Simulation summary

## diffusion of the pair of substitutional Ti and a vacancy on Ni sites along the (110) twin boundary in MnP-type NiSi
RPBE results
remark: not checked against measurements
energy barrier to migration along [001]: 2.10 eV
energy barrier to migration along [1-10]: 2.41 eV
excess migration barrier over bulk for the easiest direction: 0.05 eV
migration barrier in the easiest direction minus the bulk's, plus the segregation energy: -1.14 eV

## bare Ir(111), ordered monolayer of the carboxylic acid C12H24O3 (R-COOH → RCOO* + ½ H2, R = 11-hydroxyundecyl), 4.49 molecules per nm², 2 per cell
rev-vdW-DF2 results
remark: this kind of calculation missed its lab check
height of the monolayer's topmost atom above that of the uncoated surface, excluding hydrogen atoms: 14.1 Å

## (111) surface of copper, initially bare, with 4.6 oxygen atoms added per square nanometer, recoil ejection of CuO from the surface, single trajectory, E_recoil = 7.869 eV, whole-group kick of CuO (shared ligands counted) outward along the surface normal, 9 Cu-Cu + 2 O-Cu anchoring bonds, Cu depth 1.10 Å below the highest atom, 0.66 nm² cell at 0 K
r²SCAN molecular dynamics results
mag. moment on the CuO (atomic spheres, 13.34 fs): 0.00 μB
mag. moment on the CuO (atomic spheres, 26.01 fs): 0.00 μB
mag. moment on the CuO (atomic spheres, 41.71 fs): 0.00 μB
mag. moment on the CuO (atomic spheres, 61.47 fs): 0.00 μB
mag. moment on the CuO (atomic spheres, 81.3 fs): 0.00 μB
mag. moment on the CuO (atomic spheres, 99.22 fs): 0.00 μB

## diffusion of self-interstitial Al in the plane of the Σ3 (112)/[1-10] symmetric tilt GB in IrAl (CsCl prototype)
RPBE results
remark: not checked against measurements; a path might leave an antisite behind; may depend on the cell's width
migration barrier in the easiest direction minus the bulk's, plus the segregation energy: -2.17 eV

## adsorbed H2 on Si-terminated TaSi2(10-12) carrying 9.2 pre-adsorbed Cl per nm², surface cell area 1.53 nm²
optB88-vdW//rev-vdW-DF2 results
remark: may include a further rebuilding of the surface; the layer is metastable; a rough estimate, and no saddle
energy barrier for the molecule to penetrate the adlayer, relative to the gas phase: 0.67 eV

## reaction Ru(C2H5)(Cp)* → Ru(C2H5)* + (Cp)* on Ru(10-11)
harmonic transition-state theory on optB88-vdW//rev-vdW-DF2 results
remark: the same calculation in rev-vdW-DF2 missed its lab check on barriers; an adsorbate's ring lies on the surface, and has nearly left its metal; the barrier may be too low, as DFT didn't follow the whole path
log10 of the rate constant of the forward reaction in s⁻¹ at 200 °C: 11.1
log10 of the rate constant of the forward reaction in s⁻¹ at 300 °C: 11.4
log10 of the rate constant of the forward reaction in s⁻¹ at 400 °C: 11.6

## Ge(100)-(2×1):H with one H per dimer atom, etch step (*Ge)2(*GeH)Ge(OH) + H2O(g) → (*Ge)(*GeH)Ge(OH)2 + *GeH (H2O breaking the Ge-Ge back bond), 1.28 nm² surface cell
HSE06-D3(BJ)//r²SCAN+rVV10 with a ωB97M-V cluster correction results
remark: r2SCAN+rVV10 missed its lab check on barriers
activation barrier relative to the adsorbed reactants: 1.84 eV
energy of the transition state with respect to the infinitely separated reactants: 1.36 eV
backward activation energy Ea,b: 0.92 eV

## a-InGaZnO (In:Ga:Zn = 1:4:1), O atom (bonded to 1 In and 2 Ga at 1.88 to 2.05 Å), sample 3, generated by quenching, no defect introduced
HSE06 on r²SCAN geometries results
remark: such values missed their lab check; a learned potential made the glass
¹⁷O quadrupole coupling constant (C_Q): 5.40 MHz